DFT results

formula  symmetry  system  method  remark  formation energy [eV/atom]
WMnFeZn  F$\bar{4}$3m  -  MACE-MPA-0 (machine-learned potential)  -  0.07
Sn$_{7}$S$_{5}$SeTe  R3m  -  PBEsol  -  -0.42
Y$_{3}$Lu$_{3}$Ta$_{2}$O$_{14}$  C2  -  MACE-MPA-0 (machine-learned potential)  -  -3.60
In2Ga3AlAs6  P1  -  PET-OMat-S (machine-learned potential)  -  -0.31
HfPdCuIn  F-43m  -  r²SCAN  -  -0.49
Hf$_{5}$Zn$_{4}$Al  P4/mmm  -  r2SCAN+SOC  -  -0.24
Ru$_{3}$RhNiAl$_{5}$  P4mm  -  r2SCAN+rVV10  -  -0.82
HfZrMo$_{2}$N$_{4}$  P3m1  -  PET-OMat-S (machine-learned potential)  doubtful: it includes the strain energy of another functional's geometry  -0.77
CaTiAs$_{2}$O$_{8}$  C2/m  -  HSE06  -  -2.17
CuAl$_{3}$In$_{2}$Se$_{8}$  P$\bar{4}$  -  PET-OMat-S (machine-learned potential)  -  -0.67
ZrAg$_{3}$  P4/nmm  -  HSE06  doubtful: it includes the strain energy of another functional's geometry  -0.02
Cu$_{3}$CdSn$_{2}$O$_{6}$  P4mm  -  MACE-MPA-0 (machine-learned potential)  doubtful: it includes the strain energy of another functional's geometry  -0.84
WPd$_{2}$Se$_{6}$  C2/m  -  optB88-vdW  doubtful: it includes the strain energy of another functional's geometry  -0.19
RbNaMgCdBi$_{2}$  Pmm2  -  PBEsol  -  -0.36
ordered Ta$_{0.5}$Nb$_{0.5}$Co$_{2}$  P$\bar{3}$m1  P$\bar{3}$m1 ordered phase, 62% dissimilar pairs  r²SCAN  -  -0.10
HfVSnS$_{6}$  P3m1  ferromagnetically ordered  LDA  doubtful: it includes the strain energy of another functional's geometry  -1.16
MgErIr$_{4}$  F$\bar{4}$3m  -  PBEsol  -  -0.46
CsKBa$_{2}$Sb$_{2}$  P$\bar{6}$m2  -  HSE06  doubtful: it includes the strain energy of another functional's geometry  -0.90
C$_{10}$H$_{34}$N$_{4}$Li$_{2}$O$_{22}$P$_{4}$  P$\bar{1}$  -  PBEsol  doubtful: it includes the strain energy of another functional's geometry  -0.99
Zr$_{2}$ScCo$_{3}$  Immm  -  MACE-MPA-0 (machine-learned potential)  -  -0.30
Au$_{2}$Al$_{2}$SeS$_{3}$  C2  -  PBEsol+D3  -  -0.64
V$_{3}$PtN  Pm$\bar{3}$m  -  PBEsol  -  -0.90
Mg$_{2}$ScNbO$_{6}$  Fm$\bar{3}$m  -  LAK  -  -2.57
Cs$_{2}$ZrBr$_{5}$Cl  I4mm  -  PET-OMAD-S (machine-learned potential)  -  -1.86